Relaxed structures from a DFT study of HCl adsorbed on Mo(110) precovered with 10.7 O per nm²

They can include metastable forms and reference structures, such as a clean host or a free molecule. Learned potentials proposed many of the starting structures, and made any amorphous part.

A slab (ClHMo64O12), relaxed in rev-vdW-DF2 with the first 32 atoms held:
78
Lattice="10.9074 0 0 -3.6358 10.2836 0 0 0 22.5" pbc="T T F"
Mo 0 0 6
Mo 2.727 0 6
Mo 5.454 0 6
Mo 8.181 0 6
Mo -0.909 2.571 6
Mo 1.818 2.571 6
Mo 4.545 2.571 6
Mo 7.272 2.571 6
Mo -1.818 5.142 6
Mo 0.909 5.142 6
Mo 3.636 5.142 6
Mo 6.363 5.142 6
Mo -2.727 7.713 6
Mo 0 7.713 6
Mo 2.727 7.713 6
Mo 5.454 7.713 6
Mo 0.909 1.285 8.226
Mo 3.636 1.285 8.226
Mo 6.363 1.285 8.226
Mo 9.089 1.285 8.226
Mo 0 3.856 8.226
Mo 2.727 3.856 8.226
Mo 5.454 3.856 8.226
Mo 8.181 3.856 8.226
Mo -0.909 6.427 8.226
Mo 1.818 6.427 8.226
Mo 4.545 6.427 8.226
Mo 7.272 6.427 8.226
Mo -1.818 8.998 8.226
Mo 0.909 8.998 8.226
Mo 3.636 8.998 8.226
Mo 6.363 8.998 8.226
Mo 2.732 0.024 10.416
Mo -0.864 2.555 10.446
Mo 0.921 5.161 10.419
Mo -2.718 7.706 10.444
Mo 0.008 7.718 10.44
Mo 7.309 2.53 10.457
Mo 1.806 2.569 10.468
Mo 4.548 2.572 10.454
Mo -1.806 5.139 10.527
Mo 3.644 5.122 10.475
Mo 6.395 5.096 10.507
Mo 2.742 7.71 10.458
Mo 5.494 7.661 10.481
Mo 4.576 10.239 10.476
Mo -3.612 10.279 10.521
Mo 1.836 10.279 10.479
Mo 8.371 3.65 12.648
Mo -0.905 6.597 12.57
Mo -1.635 9.109 12.605
Mo 9.019 1.02 12.711
Mo 6.379 1.188 12.683
Mo 3.627 1.341 12.662
Mo 5.572 3.645 12.723
Mo 2.775 3.917 12.655
Mo 0.226 4.077 12.662
Mo 4.613 6.328 12.704
Mo 1.844 6.51 12.715
Mo 6.506 8.722 12.725
Mo 3.72 8.85 12.743
Mo 0.976 9.061 12.654
Mo 0.717 1.504 12.89
Mo 7.281 6.1 12.898
O -0.865 2.606 13.648
O -2.676 7.7 13.705
O 10.407 0.092 13.849
O 2.127 0.479 13.796
O 7.631 0.229 13.934
O 4.934 0.374 13.863
O 4.036 2.954 13.881
O 5.816 5.274 13.929
O 3.148 5.512 13.87
O 5.049 7.928 13.921
O 2.202 8.113 13.932
O 0.319 5.717 14.094
Cl 8.366 4.819 14.823
H 0.245 5.769 15.068
